SnCaO2 in P4mm, no. 99; HSE06@PBE; calculated band gap E_g: 2.25 eV
C in Fd-3m, -1% biaxial strain in the (001) plane; GW (G0W0@PBE); calculated band gap E_g: 5.44 eV; vs lab value: unstrained C (diamond, Fd-3m): band gap 5.4 eV (298 K)